Simulation summary

| Compound | System | Method | Remark | Net s spin on the atom (in its PAW sphere) [electrons] | Net p spin on the atom (in its PAW sphere) [electrons] | Net d spin on the atom (in its PAW sphere) [electrons] |
|---|---|---|---|---|---|---|
| amorphous InGaZnO4 of low density (4.75 g/cm³) | Zn atom (neighbours O at 1.85, 1.85 and 2.09 Å; H at 1.68 Å; nearest metal Ga at 3.10 Å; 1.68 Å from the defect) at interstitial H (charge 0; as H on metal; nearest metals Zn at 1.7 Å, Ga at 2.0 Å, Zn at 3.3 Å, Zn at 3.7 Å and In at 3.7 Å) | HSE06 on r²SCAN geometries | a learned potential made the glass; the structure isn't a minimum in HSE06; this form is never the stable one in HSE06 | -0.020 | 0.009 | 0.095 |